- orthorhombic W2TaHfSi2 in No. 42, V_{Hf}[0], cell size N_atoms = 36: DFT (r2SCAN) density of states N(E) averaged over approximately EF ± 0.4 eV 0.616 states/eV per atom
- monoclinic ZrSe3 in No. 11, Ir_{Se} (site 3 of 3), 1 out of 24: HSE06+D3(BJ) density of states N(E) averaged over approximately EF ± 0.4 eV 0.015 states/eV per atom, M_tot per cell 1 Bohr magnetons, largest local spin magnetic moment μ_spin 0.844 Bohr magnetons
- LaScPt2Ge2 in C2/m: DFT (PBEsol) density of states N(E) averaged over approximately EF ± 0.4 eV 0.443 states/eV per atom
- orthorhombic Cu14AuRh in No. 38, Au_{Cu}[0] (site 1 of 7), cell size N_atoms = 48: DFT (r2SCAN) density of states N(E) averaged over approximately EF ± 0.4 eV 0.364 states/eV per atom
- orthorhombic ZnBaGe in No. 63: DFT (PBEsol) density of states N(E) averaged over approximately EF ± 0.4 eV 0.405 states/eV per atom
- MgIrPtZn in F-43m, Ag substituting for Pt, 1 in 8: BEEF-vdW density of states N(E) averaged over approximately EF ± 0.4 eV 0.300 states/eV per atom
- monoclinic Sn2AgSb3 in No. 9, Ag_{Sn}[0] (site 2 of 2), cell size N_atoms = 36: DFT (LDA) density of states N(E) averaged over approximately EF ± 0.4 eV 0.280 states/eV per atom
- Mg12AuIn3 in P4/mmm, Cd substituting for In (site 1 of 2), 1 in 6: TM (remark: doubtful) density of states N(E) averaged over approximately EF ± 0.4 eV 0.432 states/eV per atom
- rhombohedral Cu4Pd3 in No. 148, Zn_{Cu} (next to 8 Cu), 1 out of 16: hybrid DFT (HSE06) (remark: doubtful) density of states N(E) averaged over approximately EF ± 0.4 eV 0.190 states/eV per atom
- rhombohedral RuVTe3 in No. 148: hybrid DFT (HSE06) density of states N(E) averaged over approximately EF ± 0.4 eV 0.497 states/eV per atom, spin polarization near EF 18.22 %, largest local spin magnetic moment μ_spin 2.562 Bohr magnetons
- rhombohedral FeNb3Zr2 in No. 166: HISS density of states N(E) averaged over approximately EF ± 0.4 eV 0.569 states/eV per atom
- TiIr2Al in I4/mmm, Ru substituting for Ir, 1 in 16: DFT (r2SCAN) density of states N(E) averaged over approximately EF ± 0.4 eV 0.245 states/eV per atom
- monoclinic CuCaBaO3 in No. 12: BEEF-vdW density of states N(E) averaged over approximately EF ± 0.4 eV 0.131 states/eV per atom
- Co16Ni2P9 in Cm, close pair: DFT (PBEsol) density of states N(E) averaged over approximately EF ± 0.4 eV 0.921 states/eV per atom, spin polarization near EF -43.86 %, M_tot per cell 7.231 Bohr magnetons, largest local spin magnetic moment μ_spin 1.006 Bohr magnetons, pair interaction energy (negative = attractive) -0.176 eV
- rhombohedral Cu3Pd3Pt in No. 148, V_{Pd}[0], cell size N_atoms = 28: hybrid DFT (HSE06) density of states N(E) averaged over approximately EF ± 0.4 eV 0.529 states/eV per atom
- NbPdSi in Pnma, Co substituting for Pd, 1 in 8: r2SCAN+rVV10 density of states N(E) averaged over approximately EF ± 0.4 eV 0.534 states/eV per atom